Computed values

Compound; Symmetry; Case; Method; Remark; Result
CeHfO4; C2/c; -; DFT (PBEsol); -; "a 7.114 Å; unit-cell parameter b 10.82 Å; c 5.177 Å; ρ 8.493 g/cm3; average distance from each atom to its closest neighbor 2.075 Å; cell angle beta (conventional cell) 131.4 degrees"
MgZn3O4; P3m1; -; DFT (PBEsol); -; volume per atom 11.9 Å3/atom
Fe2CoPd; P4/mmm; uniaxial strain ε = -3.6% along [001]; SevenNet-l3i5 (machine-learned potential); doubtful: it relaxed to a cell whose proportions differ from the given one's by over 8%; volume per atom 12.7 Å3/atom
TaNbN2; P-6m2; -; DFT (PBEsol); -; volume per atom 10.4 Å3/atom
Mo3ReS8; P-6m2; under 1 GPa pressure; PBE+D3(BJ); -; dilatation ΔV/V -1.798 %
cobalt tetraphosphide; Immm; under 12 GPa pressure; DFT (PBEsol); -; mean density of states in a window of roughly ±0.2 eV centred on EF 0.481 states/eV per atom
Pb2Si3Ge5; I-4m2; in the Sn2Si3Ge5 lattice; rev-vdW-DF2; -; mean density of states in a window of roughly ±0.2 eV centred on EF 0.071 states/eV per atom
HgZnSTe; P3m1; +1.5% equibiaxial strain in (0001); DFT (PBEsol); -; volume per atom 27.2 Å3/atom